21R-SiC in R3m, Na substituting for Si (site 6 of 7), 14.3% Na
functional: r2SCAN+SOC
remark: doubtful: the moment doesn't fit the electron count, so bands are partly filled on this k-mesh
net spin moment of the cell: 0.876 μB
largest spin moment on one atom: 0.270 μB
largest orbital moment on one atom, in size: 0.000 μB

tetragonal VN in I4_1md, Pb_V, 1 of 18 replaced
functional: r2SCAN-L
net spin moment of the cell: 0.903 μB
largest spin moment on one atom: 0.378 μB

H4MnPO5F in P-1, Cr substituting for Mn, 1 in 4
functional: r2SCAN+rVV10
net spin moment of the cell: 19 μB
largest spin moment on one atom: 4.425 μB

hexagonal Ni2Mo3O8 in P6_3mc, neutral Vac_Mo, calculated in a cell of 26 atoms
functional: SOGGA11
net spin moment of the cell: 8 μB
largest spin moment on one atom: 1.566 μB

monoclinic HfSn3S2Se6 in P2/m, P_S, 1 of 4 replaced
functional: rVV10
remark: doubtful
net spin moment of the cell: 0.455 μB
largest spin moment on one atom: 0.180 μB

trigonal CdZn5SeTe5 in P3m1, I_Se, 1 of 4 replaced
functional: r²SCAN
remark: doubtful: the moment doesn't fit the electron count, so bands are partly filled on this k-mesh
net spin moment of the cell: 0.778 μB
largest spin moment on one atom: 0.043 μB

rhombohedral Mg3V2O8 in R-3m, H_O (3-fold site), 1 of 32 replaced
functional: HLE17
net spin moment of the cell: 0.999 μB
largest spin moment on one atom: 1.064 μB

clinopyroxene CaZnGe2O6 in C2/c, In substituting for Ge, 1 in 8
functional: LDA
net spin moment of the cell: 1.001 μB
largest spin moment on one atom: 0.201 μB

trigonal SrInGeH in P3m1, neutral Vac_Sr, calculated in a cell of 36 atoms
functional: HISS
remark: doubtful
net spin moment of the cell: 2 μB

3R-GaSe, Rh_Ga (site 1 of 2), 1 of 14 replaced
functional: r2SCAN+D3(BJ)
net spin moment of the cell: 2 μB
largest spin moment on one atom: 1.060 μB

Sc5CuS8 in F-43m, neutral Sc vacancy (6-fold site), 28-atom cell
functional: r2SCAN+D3(BJ)
remark: doubtful: the moment doesn't fit the electron count, so bands are partly filled on this k-mesh
net spin moment of the cell: 2.667 μB
largest spin moment on one atom: 0.347 μB

L12 Pd3Sn in Pm-3m, Fe_Pd, 1 of 24 replaced
functional: AM05
remark: doubtful: the moment doesn't fit the electron count, so bands are partly filled on this k-mesh
net spin moment of the cell: 3.112 μB
largest spin moment on one atom: 2.971 μB

cubic Pt7Sn in Fm-3m, Ni_Pt (next to 12 Pt), 1 of 28 replaced
functional: PBEsol
remark: doubtful
net spin moment of the cell: 2.14 μB

P2S5 in C2/c, Ge substituting for P, 1 in 8
functional: rVV10
remark: doubtful
net spin moment of the cell: 0.365 μB
largest spin moment on one atom: 0.136 μB

rhombohedral V3CoGaSe8 in R3m, P_Se (next to 1 Ga and 3 V), 1 of 16 replaced
functional: LDA
net spin moment of the cell: 5.728 μB
largest spin moment on one atom: 1.121 μB

tetragonal Lu2MoO6 in I-42m, Zr_Lu, 1 of 8 replaced
functional: N12
net spin moment of the cell: 1 μB
largest spin moment on one atom: 0.586 μB

MgCdZn2O4 in Pm, N substituting for O (next to 2 Cd, 1 Mg and 1 Zn), 12.5% N
functional: WC
net spin moment of the cell: 1 μB
largest spin moment on one atom: 0.583 μB

monoclinic In2Al5As6Sb in Cm, neutral Vac_As (site 1 of 6), calculated in a cell of 42 atoms
functional: B1WC
remark: doubtful: the moment doesn't fit the electron count, so bands are partly filled on this k-mesh
net spin moment of the cell: 1.999 μB
largest spin moment on one atom: 0.130 μB

MgCr2O4 in I41/amd, Cd substituting for Cr, 1 in 8
functional: PBEsol
remark: doubtful: the moment doesn't fit the electron count, so bands are partly filled on this k-mesh
net spin moment of the cell: 2.549 μB
largest spin moment on one atom: 2.663 μB

famatinite-type InGa3P4 in I-42m, neutral Vac_In, calculated in a cell of 32 atoms
functional: PBEsol+D3
remark: doubtful
net spin moment of the cell: 0.184 μB
largest spin moment on one atom: 0.035 μB

zinc-blende ZnS, Co_Zn, 1 of 27 replaced
functional: LDA
net spin moment of the cell: 3 μB
largest spin moment on one atom: 2.296 μB

monoclinic SiO2 in C2/m, Mg_Si (site 1 of 2), 1 of 12 replaced
functional: TM
net spin moment of the cell: 2 μB
largest spin moment on one atom: 0.325 μB

geikielite (MgTiO3), Hf_Mg, 1 of 8 replaced
functional: PBEsol
net spin moment of the cell: 1.999 μB
largest spin moment on one atom: 0.232 μB

gamma-Ni2SiO4, Ag_Ni, 1 of 8 replaced
functional: r2SCAN+rVV10
remark: doubtful: the moment doesn't fit the electron count, so bands are partly filled on this k-mesh
net spin moment of the cell: 14.88 μB
largest spin moment on one atom: 1.665 μB

K3F2Br in Immm, Te substituting for Br, 1 in 5
functional: SOGGA
net spin moment of the cell: 1 μB

rhombohedral Mg2MoInO6 in R3, Ca_Mg (site 1 of 2), 1 of 8 replaced
functional: MVS
net spin moment of the cell: 4 μB
largest spin moment on one atom: 0.877 μB

γ-InSe, vanadium replacing Se (site 1 of 2), 1 of 14 replaced
functional: r2SCAN+D3(BJ)
net spin moment of the cell: 5 μB
largest spin moment on one atom: 3.247 μB

rhombohedral Ba2NCl in R-3m, O_Cl, doped with 25% oxygen
functional: r2SCAN+D3(BJ)-ATM
net spin moment of the cell: 1 μB
largest spin moment on one atom: 0.796 μB

monoclinic GaAl3N3P in Pm, Cd_Ga, 1 of 4 replaced
functional: TASK
remark: doubtful
net spin moment of the cell: 0.249 μB
largest spin moment on one atom: 0.041 μB

m-ZrO2, Mg_Zr, 1 of 8 replaced
functional: PBEsol
net spin moment of the cell: 2 μB
largest spin moment on one atom: 0.452 μB

tetragonal RbNaO in P4/nmm, neutral Vac_Na, calculated in a cell of 24 atoms
functional: mBJ
net spin moment of the cell: 1 μB
largest spin moment on one atom: 0.269 μB

Ni7Zn in Fm-3m, Pt substituting for Ni (next to 12 Ni), 1 in 28
functional: r²SCAN
remark: doubtful
net spin moment of the cell: 16.29 μB